First-principles data

compound	system	functional	remark	ΔHr at 298 K [eV]
the reaction Ru(cymene)(tmm)(g) + 7/2 chd(g) → Ru(s) + 35/6 C6H6(g) + 13/2 H2(g)	chd: 1,3-cyclohexadiene, cymene: p-cymene, tmm: trimethylenemethane	ωB97M-V with measured sublimation enthalpies	this method missed its lab check	-0.97
reaction MoO2Br2(g) + 3/2 N2H4(g) → Mo(s) + 3/2 N2(g) + 2 HBr(g) + 2 H2O(g)	-	ωB97M-V with measured sublimation enthalpies	this method missed its lab check	-2.27